Calculated properties

hybrid DFT (HSE06) run on AuCrS2 (R-3m), under biaxial strain of -2% in the (10-10) plane finished: ε⊥ (normal to the (10-10) plane) = 1.957 %